Computed values

One impact of a neutral 25 eV Ar atom on Br-terminated Si(100)-(2×1) (one Br per dimer atom) (incident along the normal, on a line that passes 0.93 Å from Br 2.1 Å above the top and 0.70 Å from Si at the top, slab at 0 K, depths below the host's highest atom, negative above it) was studied in r2SCAN molecular dynamics (remark: one trajectory, not a mean), where its change in potential energy ΔU at t = 201.9 fs equals 14.42 eV and its change in potential energy ΔU at t = 495.9 fs equals 11.14 eV.
Within harmonic transition-state theory on RPBE//rev-vdW-DF2, the reaction hfac* + H2O* → Hhfac* + OH* on Rh(211) (Hhfac: hexafluoroacetylacetone (enol), hfac: hexafluoroacetylacetonate) is found to have a base-10 logarithm of the per-site forward rate constant in s⁻¹ at 200 °C and unit coverages of 6.8, a base-10 logarithm of the per-site forward rate constant in s⁻¹ at 300 °C and unit coverages of 7.6, a base-10 logarithm of the per-site forward rate constant in s⁻¹ at 400 °C and unit coverages of 8.1 and a log10 of the reverse reaction rate per site in s⁻¹ at unit coverages and 300 °C of 3.7.
Within HSE06-D3(BJ)//r2SCAN+rVV10, the reaction BH2* + H* → BH* + H2(g) (elimination from an adsorbed fragment; the group's H leaves with the other site's H) at the two atoms of one dimer (Ge-BH2 and Ge-H) on H-terminated Si(001)-(2×1) except at the reaction site (2.36 nm² surface cell) (remark: not checked against measurements; other bonds change too; the initial surface has a lower form; the surface rearranged as it relaxed) is found to have a ΔE_rxn (separated products) of 1.41 eV and an E_rxn, adsorbed final state, no desorption of 1.37 eV.
A Mn(i) center in 2H-MoS2 (P63/mmc) was studied in r2SCAN+rVV10 (remark: a lower state may be missing), where its number of unpaired electrons (q = +2) equals 5, its number of unpaired electrons (q = +1) equals 4, its number of unpaired electrons (q = -2) equals 1, its on-site magnetic moment of Mn in the +2 charge state, integrated over the PAW sphere equals 4.29 μB, its on-site magnetic moment of Mn in the +1 charge state, integrated over the PAW sphere equals 4.02 μB and its on-site magnetic moment of Mn in the -2 charge state, integrated over the PAW sphere equals 2.39 μB.
the reaction 3/10 Mo3Si(s) + MoCl5(g) → 19/10 MoCl2(s) + 3/10 SiCl4(g) was studied in RPBE//rev-vdW-DF2 (remark: this method missed its lab check, putting depositions too far uphill), where its electronic energy change of the reaction, ΔE equals -1.66 eV, its thermodynamic driving force as ΔG of reaction at 200 °C, each gas at 1 bar equals -0.74 eV, its thermodynamic driving force as ΔG of reaction at 300 °C, each gas at 1 bar equals -0.56 eV and its thermodynamic driving force as ΔG of reaction at 400 °C, each gas at 1 bar equals -0.38 eV.
Within LAK on r2SCAN geometries, an O atom (neighbours Ga at 1.90 Å (which has 4 O), In at 2.08 Å (5 O), In at 2.09 Å (4 O); 3.0 Å from the defect) at an O vacancy (charge +1; the missing O was bonded to 1 In and 2 Ga; nearest metals In at 1.7 Å, Ga at 1.8 Å, Ga at 2.3 Å, Ga at 3.2 Å and Ga at 3.6 Å) in a-InGaZnO4 (low density, 4.75 g/cc) (remark: a learned potential made the glass; this form is never the stable one in HSE06) is found to have a s-like net spin within the atom's PAW radius of 0.010 electrons and a p-orbital spin population in the atom's PAW sphere of 0.051 electrons.
Within transition-state theory on optB88-vdW//r2SCAN+rVV10, the reaction Hf(NMe2)4 → Hf(NMe2)3* + NMe2* (Hf(NMe2)4 = tetrakis(dimethylamido)hafnium) at a full inhibitor layer of benzotriazole (bound by benzotriazole → C6H5N3*; 1.9 per nm²) on bare Ru(0001) surface (1.57 nm² periodic slab, gas held at 10 Pa) (remark: not checked against measurements; an unconfirmed saddle; with estimated vibrations) is found to have a log10 of the first-order rate constant for reaction of the adsorbed species, in s⁻¹, at 250 °C of 7.6.
Within r2SCAN with HSE06 band edges, a Mg(Ge) center in tetragonal ordered Ge0.25Si0.75 (P-4m2) (ordered alloy) (remark: a charge may not be stable; this method missed its lab check) is found to have a q_min (lowest stable charge state) of -2 e.
Within r2SCAN-D4//ωB97X-D3(BJ), the gas-phase ion-pair formation e⁻ + InH3 → InH2⁺ + H⁻ + e⁻ (remark: not checked against measurements) is found to have a thermochemical reaction threshold ΔE(0 K) of 9.04 eV.
gaseous BMe3(PH3) (name: trimethyl(phosphine)boron) was studied in B2GP-PLYP-D3(BJ)//ωB97X-D3(BJ) (remark: not checked against measurements; the ion is at best metastable; a dipole-bound anion wouldn't show in this basis), where its adiabatic electron affinity for forming the anion as weakly bound fragments equals -0.12 eV.
A surface O atom (bonded to 6 La; 3.2 Å below the surface's top heavy atom; one of 2 alike) of hydroxyl-covered hexagonal La2O3(0001) bearing 10.0 OH groups per square nanometer was studied in r2SCAN on r2SCAN+rVV10 geometries (remark: one of several forms of this termination; the surface is metastable, as it has a lower form), where its Bader charge on O in the ground state equals -1.40 e and its max–min spread in initial-state O 1s chemical shifts among like atoms equals 0.16 eV.
Within optB88-vdW//rev-vdW-DF2, the reaction 60/13 Al3Ta(s) + [Al(N(CH3)2)3]2(g) → 32/13 Al4C3(s) + 6 AlN(s) + 60/13 TaC(s) + 18 H2(g) (remark: this method missed its lab check, putting depositions too far uphill) is found to have an electronic energy change of the reaction, ΔE of -15.32 eV, a thermodynamic driving force as ΔG of reaction at 200 °C, each gas at 1 bar of -28.39 eV, a thermodynamic driving force as ΔG of reaction at 300 °C, each gas at 1 bar of -30.24 eV and a thermodynamic driving force as ΔG of reaction at 400 °C, each gas at 1 bar of -32.14 eV.